DFT results

According to r2SCAN, scheelite YLiF4 has an electronic dielectric constant of 2.25.
At the r2SCAN+rVV10 level, Re2MoSe4 in No. 2 shows a ρ_calc of 8.81 g cm⁻³, an E_hull (compound itself excluded from the hull) of -35 meV atom⁻¹ and an E_coh of 5.24 eV/atom.
At the isotropic Eliashberg theory in PBEsol level, SnThSb in No. 129 shows a superconducting transition temperature from isotropic Eliashberg theory of 0.6 K.
According to r2SCAN, from the Fermi surface, Pd2Ca2Si in No. 43 has an average plasma frequency of 1.99 eV.
According to r2SCAN, LaSeCl in Pnma has an electronic dielectric constant of 6.34.
At the r2SCAN+rVV10 level, GeH2I2 in Fmm2 shows a Vzz(I) of 77.59 10²¹ V/m², an asymmetry parameter of the electric field gradient at the iodine site of 0.14 and a frequency of the upper ¹²⁷I NQR line of 385.7 MHz.
According to HSE06, NaLiTe in P63mc has a theoretical band gap Eg of 2.94 eV.
According to linear response in PBEsol, ThLa2 in No. 139 has an EPC constant λ of 0.72.